4H-SiC (space group P63mc), carbon-titanium pair (C_Si–Ti_Si), 4H polytype, charge -1, spin 1/2, on the quasi-cubic site of Si and the quasi-cubic site of Si, about C1 symmetry, nucleus: Si with 4 C at 1.83 to 1.90 Å, 3.15 Å from the atom with the most spin / HSE (remark: rough, as it's sensitive to the k-mesh; the isotropic part lacks core polarization) / isotropic ²⁹Si hyperfine coupling a: -30.1 MHz / axial ²⁹Si hyperfine coupling b (A∥ = a + 2b): -1.05 MHz